{"formula": "native copper oxide modeled as Cu2O(100) with 5.6 bridging OH nm⁻²", "case": "reaction O-H* + HfCl4 → O-HfCl3* + HCl, 1.43 nm² periodic slab model", "xc": "r2SCAN+rVV10", "remark": "not checked against measurements", "final-state energy with products adsorbed, relative to reactants at infinite separation [eV]": -0.95, "reaction energy from the separated reactants to the separated products [eV]": -0.87, "energy cost of desorbing the volatile by-product [eV]": 0.07}
{"formula": "elementary step BH3* → BH2* + H* on O-covered Mo(110) with 8.0 preadsorbed O atoms per nm²", "case": "periodic surface cell of 1.12 square nanometres", "xc": "rev-vdW-DF2", "remark": "not checked against measurements; the layer rearranges into a higher form than its reference, and a lower one may exist", "ΔEr (each adsorbed species calculated separately) [eV]": -0.19}
{"formula": "the reaction WOF4* + B* → WOF3* + BF* on W(110)", "xc": "RPBE//rev-vdW-DF2", "remark": "this method puts whole depositions too far uphill", "ΔEr (each adsorbed species calculated separately) [eV]": -1.38}
{"formula": "a-Y2O3", "case": "reaction Y-O + H2O → Y-OH + H-O of one molecule with one Y-O bond, breaking one 2.32 Å bond, chosen for its low saddle-point energy, between an attacked Y with 6 O ligands and a leaving O linking 3 Y at 96° and 131° to the bond", "xc": "r2SCAN on r2SCAN+rVV10 geometries", "remark": "the same calculation in r2SCAN+rVV10 missed its lab check on reaction energies; a learned potential made the glass; other bonds change too; the search is unsure in glasses with a metal; the molecule falls apart with no barrier", "ΔE_rxn (vs. free molecule + empty glass, negative = favourable) [eV]": -1.13}
{"formula": "reaction C2H6* → 2 CH3* on Si-terminated MnP-type RhSi(011) (axes b < a < c)", "xc": "r2SCAN+rVV10//rev-vdW-DF2", "remark": "not checked against measurements", "ΔEr (each adsorbed species calculated separately) [eV]": -0.98}
{"formula": "Ge(001)-(2×1) with no spectator adsorbates around the reaction site", "case": "reaction BH* → B* + H* (decomposition of an adsorbed fragment; the group's H moves to a surface Ge atom that is bonded to its site) bridging neighbouring atoms of two dimers in one row (Ge and Ge), 2.56 nm² simulation cell", "xc": "RPBE//r2SCAN+rVV10", "remark": "not checked against measurements; other bonds change too; the surface rearranged as it relaxed", "reaction energy [eV]": 0.91}
{"formula": "the reaction CH3C(CH)CH* → CH3CCH* + CH* on Si-terminated Mo3Si(110)", "xc": "optB88-vdW//rev-vdW-DF2", "remark": "not checked against measurements", "ΔEr (each adsorbed species calculated separately) [eV]": 0.75}
{"formula": "elementary step c-[CH2CHCHCHCHCH]* → CH2CHCHCHCHCH* on Cu(111)", "xc": "RPBE//rev-vdW-DF2", "remark": "not checked against measurements", "ΔEr (each adsorbed species calculated separately) [eV]": 0.84}
{"formula": "GaN(0001), with OH on three in four of the top Ga atoms and H2O on the rest", "case": "reaction O-H* + Hf(NMe2)4 → O-Hf(NMe2)3* + HNMe2 (first ligand exchange), 1.05 nm² simulation cell", "xc": "rev-vdW-DF2//r2SCAN+rVV10", "remark": "not checked against measurements; other bonds change too; the polar slab has an unscreened field", "reaction energy from separated reactants to separated products [eV]": -2.59, "pre-desorption reaction energy, from separated reactants to adsorbed products [eV]": -1.96}
{"formula": "hydrogenated amorphous silicon carbonitride (SiCN:H) with 39% H (modelled as Si36N22C28H54)", "case": "reaction Si-CH3 + H2O → Si-OH + CH4 of one molecule with one Si-CH3 bond, at one 1.87 Å bond picked as typical, with the attacked Si bonded to 1 H and 3 C, and the leaving C to 3 H and 1 Si at angles of 105°, 113° and 114° to the bond", "xc": "r2SCAN on r2SCAN+rVV10 geometries", "remark": "the same calculation in r2SCAN+rVV10 missed its lab check on reaction energies; the glass is a bond-switching model", "E(reacted glass) + E(gas-phase by-product) − E(pristine glass) − E(gas-phase reactant) [eV]": -1.34}
{"formula": "reaction Ti(N(CH3)2)2Cl* → Ti(N(CH3)2)Cl* + N(CH3)2* on Si-terminated C54-TiSi2(111)", "xc": "r2SCAN+rVV10//rev-vdW-DF2", "remark": "this method puts whole depositions too far uphill", "ΔEr (each adsorbed species calculated separately) [eV]": -0.27}
{"formula": "reaction Al(EtCp)I* → Al(EtCp)* + I* on Al/Co-terminated CoAl(110)", "xc": "rev-vdW-DF2", "remark": "this method puts whole depositions too far uphill", "ΔEr (each adsorbed species calculated separately) [eV]": -0.43}